With r2SCAN on HSE06 geometries, we obtain for Ni on Si's site in diamond cubic Si (Fd-3m) (charge -1, spin 1/2, about Cs symmetry, nucleus: Si with 1 Ni at 2.27 Å and 3 Si at 2.35 to 2.39 Å, 2.27 Å from the atom with the most spin, mean of 2 alike) (remark: not the lowest state that a search found; the ground state is unsure; the isotropic part lacks core polarization) a ²⁹Si a_iso of -101 MHz and an anisotropic HF interaction constant b for ²⁹Si (defined by A∥ = a + 2b) of -11.6 MHz.